r²SCAN gives VLi2NaF8 in Cmcm a maximum atom-resolved spin moment of 0.000 μ_B.

PBE+U gives Mn3PO4F3 in R3 a maximum atom-resolved spin moment of 4.640 μ_B.

r²SCAN predicts that TaFeCa2O6 in P21/m has a maximum atom-resolved spin moment of 4.090 μ_B.

r²SCAN gives AgCrGe2O6 in C2/c a maximum atom-resolved spin moment of 2.880 μ_B.